compound	space group	theory	mean atomic volume [Å^3/atom]
Sb16Te3	R-3m	r2SCAN+rVV10	31.3
BaCd2(PO4)2	R-3	r2SCAN meta-GGA	13.2